Calculated properties

SiHCl3 adsorbed on fluorinated β-Ga2O3(010), with 2.9 terminal F and 8.7 bridging F per nm², coverage 0.73 per nm², intact | RPBE-D3//r2SCAN+rVV10 (remark: not checked against measurements; the surface is metastable, as it has a lower form; at best metastable, as a reacted form is lower in r2SCAN+rVV10) | E_ads (negative for stable adsorption) -0.29 eV
Zr(NEtMe)4 adsorbed on bare Ru(0001), coverage 0.63 per nm², intact | rev-vdW-DF2 (remark: the same calculation in r2SCAN+rVV10 missed its lab check) | E_ads (negative for stable adsorption) -3.47 eV
O2(ads) on surface-fluorinated monoclinic-phase HfO2(-111) with 18.3 F per 100 Å², coverage 0.76 per nm², intact | ωB97M-V//r2SCAN+rVV10 (remark: not checked against measurements; the surface is metastable, as it has a lower form) | E_ads (negative for stable adsorption) -0.17 eV
phenol adsorbed on TiN(111), with a full layer of NH in the places of the next N, coverage 1.08 per nm², intact | rev-vdW-DF2 (remark: not checked against measurements; an idealized termination) | E_ads (negative for stable adsorption) -0.48 eV